Simulation summary

We ran B3LYP-D4/C-PCM with no outer waters on aqueous [Pd(OH)5(H2O)]⁻ (octahedral, singlet) and found that its shortest Pd–OH bond length is 1.942 Å, its max. palladium–hydroxide bond length r(Pd–OH) is 2.004 Å and its bond length R(Pd–OH₂) is 2.124 Å.